DFT results

Ca3PdSi3 (C2/m, No. 12) by DFT-r2SCAN → states at the Fermi level 0.31 per eV per atom
BaAl2 (Fd-3m, No. 227) by DFT-r2SCAN → volume 25.6 Å³ per atom
La2Cu2Al (Immm, No. 71) by DFT-r2SCAN → electrons per atom (filled shells, La 5d) 2.3, band centre from the Fermi level (filled shells, La 5d) -1.87 eV, electrons per atom (filled shells, La 4f) 0.2, band centre from the Fermi level (filled shells, La 4f) -1.44 eV, electrons per atom (filled shells, Cu 3d) 9.7, band centre from the Fermi level (filled shells, Cu 3d) -3.29 eV
CaPt2In7 (I4/mmm, No. 139) by DFT-r2SCAN → colour CIELAB (L*) 85, colour CIELAB (a*) 0.00, colour CIELAB (b*) 4, colour CIELAB (C*) 4
Li3LaSe3 (R-3) by r²SCAN with spin–orbit coupling → valence spin splitting 0.00 meV, valence spin splitting coefficient α 0.00 eV Å, conduction spin splitting 0.00 meV, conduction spin splitting coefficient α 0.00 eV Å
La2PtSe (R-3m) by r²SCAN+rVV10 → mean Bader basin volume (La) 22.6 Å³, mean Bader basin volume (Pt) 33.6 Å³, mean Bader basin volume (Se) 34.0 Å³
Co4Al5Si (C2/m, No. 12) by DFT-r2SCAN → volume 13.0 Å³ per atom
Ba2LaSbO6 (R-3, No. 148) by r²SCAN shifted to the HSE06 gap → refractive index at 589 nm (across c) 1.98, refractive index at 589 nm (along c) 1.96
Li4SmEr3Se8 (R-3m, No. 166) by DFT-r2SCAN → nearest neighbours (Li–Se) 2.80 Å, nearest neighbours (Er–Se) 2.83 Å, nearest neighbours (Sm–Se) 2.89 Å
HP-Bi2O3 by DFT-HSE06 → theoretical least direct gap 2.63 eV, theoretical band gap with spin-orbit coupling 2.51 eV, theoretical least direct gap with spin-orbit coupling 2.51 eV [experimental value: Bi2O3 (cubic): band gap 2.9 eV (300 K, approximate); Bi2O3 (β, tetragonal, P-421c): band gap 2.58 eV]
Mg14ZrSn (P-6m2, No. 187) by DFT-r2SCAN → field gradient Vzz (Sn) -3.15 ×10²¹ V/m², field gradient's asymmetry (Sn) 0.00
CsCo2Se3 (Cmcm, No. 63) by DFT-r2SCAN → mean spins with what they induce (Co) 2.8 μB